Simulation summary

1. potassium trichlorocuprate(I) (space group Pnma), conduction-band electrons: HSE06 with spin–orbit coupling maximum power factor divided by relaxation time at 300 K 2.7 ×10¹⁰ W/(m K² s), maximum power factor divided by relaxation time at 600 K 8.1 ×10¹⁰ W/(m K² s), maximum power factor divided by relaxation time at 900 K 14 ×10¹⁰ W/(m K² s)
2. Sr4CoMn2O9 (space group P1): r²SCAN+U and HSE06 (remark: signs depend on the cell's orientation) piezoelectric charge constant (d21) -0.1 pC/N, piezoelectric charge constant (d22) 2.1 pC/N, piezoelectric charge constant (d23) -2.0 pC/N, piezoelectric charge constant (d24) -2.3 pC/N, piezoelectric charge constant (d25) -4.7 pC/N, piezoelectric charge constant (d26) 1.9 pC/N